Computed values

DFT-r2SCAN gives beryllium-doped 3C-SiC (F-43m) with [Be_Si] = 7.6×10²⁰ cm⁻³ (1.56% of that sublattice) (periodic array of neutral dopants, at the undoped r2SCAN lattice, site symmetry 3m, no spin-orbit coupling) (remark: the same calculation in HSE06 missed its lab check; another form is close in energy, and other methods may prefer it; the mass is rough, as the band is strongly mixed) an optical effective mass of the holes of 0.798 m_e and a unscreened plasma energy of 1.14 eV.
DFT-r2SCAN predicts that crystalline AlAs (F-43m) containing 6.25 Be_Al impurities per hundred Al sites (1.4×10²¹ cm⁻³) (periodic array of neutral dopants, at the undoped r2SCAN lattice, no spin-orbit coupling) (remark: the same calculation in HSE06 missed its lab check) has an optical effective mass of the holes of 0.572 m_e and a unscreened plasma energy of 1.81 eV.
DFT-r2SCAN gives CdTe (F-43m) with Cu on 6.25% of the Cd sites (9.0×10²⁰ cm⁻³) (periodic array of neutral dopants, at the undoped r2SCAN+rVV10 lattice, no spin-orbit coupling) (remark: the same calculation in HSE06 missed its lab check; the mass is rough, as the band is strongly mixed) an optical effective mass of the holes of 0.675 m_e and a unscreened plasma energy of 1.36 eV.
DFT-r2SCAN gives crystalline BP (F-43m) containing 3.12 C_P impurities per hundred P sites (1.3×10²¹ cm⁻³) (periodic array of neutral dopants, at the undoped r2SCAN lattice, no spin-orbit coupling) (remark: the same calculation in HSE06 missed its lab check) an optical effective mass of the holes of 0.419 m_e and a unscreened plasma energy of 2.10 eV.
LAK on r2SCAN geometries predicts that InAlP2 (P-4m2) with a substitutional Be concentration of 3.4×10²⁰/cm³ (3.12% of In lattice sites) (ordered alloy, periodic array of neutral dopants, at the undoped r2SCAN lattice, no spin-orbit coupling) (remark: the same calculation in HSE06 missed its lab check) has an optical effective mass of the holes of 0.644 m_e and a unscreened plasma energy of 0.854 eV.
TASK on r2SCAN geometries gives Si3Ge (P-4m2) with a substitutional B concentration of 3.8×10²⁰/cm³ (1.04% of Si lattice sites) (ordered alloy, periodic array of neutral dopants, site beside 4 Si, at the undoped r2SCAN lattice, site symmetry -42m, no spin-orbit coupling) (remark: the same calculation in HSE06 missed its lab check; another form is close in energy, and other methods may prefer it) an optical effective mass of the holes of 0.296 m_e and a unscreened plasma energy of 1.32 eV.
TASK on r2SCAN+rVV10 geometries predicts that 2H-phase MoS2 (P63/mmc) with 2.08% N-for-S substitution (dopant concentration 7.7×10²⁰ cm⁻³) (bulk layered crystal, periodic array of neutral dopants, at the undoped r2SCAN+rVV10 lattice, no spin-orbit coupling) (remark: the same calculation in HSE06 missed its lab check; the mass is rough, as the band is strongly mixed) has an optical effective mass of the holes of 0.931 m_e and a unscreened plasma energy of 1.07 eV.
HSE06 on r2SCAN geometries predicts that InSb (F-43m) with C on 6.25% of the Sb sites (9.0×10²⁰ cm⁻³) (periodic array of neutral dopants, at the undoped r2SCAN+rVV10 lattice, no spin-orbit coupling) (remark: this method missed its lab check) has an optical effective mass of the holes of 0.412 m_e and a unscreened plasma energy of 1.74 eV.
TASK on r2SCAN+rVV10 geometries gives 2H-phase WS2 (P63/mmc) with 1% N-for-S substitution (dopant concentration 3.7×10²⁰ cm⁻³) (bulk layered crystal, periodic array of neutral dopants, at the undoped r2SCAN+rVV10 lattice, no spin-orbit coupling) (remark: the same calculation in HSE06 missed its lab check; the mass is rough, as the band is strongly mixed) an optical effective mass of the holes of 0.813 m_e and a unscreened plasma energy of 0.790 eV.